Q: What does HSE06 on r2SCAN geometries give for a Ga atom (bonded to 4 O; 3.76 Å from the defect) at an O vacancy (charge +2; the missing O was bonded to 2 In and 1 Ga; nearest metals Ga at 2.0 Å, In at 2.4 Å, Zn at 2.8 Å, Ga at 2.8 Å and In at 2.8 Å) in InGaZnO4 in a low-density amorphous state at 4.75 g/cm³ (remark: such values missed their lab check; a learned potential made the glass; includes a lasting rearrangement of the glass)?
A: The ⁷¹Ga NMR quadrupolar coupling parameter C_Q is 20.5 MHz.